DFT results

We ran r2SCAN on the Ta-Mo compound Ta₃Mo₅ (Pmmm) (-3% isotropic strain within the (010) plane) and found that its electronic DOS in a window of about ±0.2 eV centered on the Fermi energy is 0.512 states/eV per atom, its E_strain is 36.58 meV/atom and its mean in-plane stress (negative in compression) is -12.22 GPa. We ran r2SCAN on TaNi₃GeSi₃ (Pm) and found that its electronic DOS in a window of about ±0.2 eV centered on the Fermi energy is 0.406 states/eV per atom.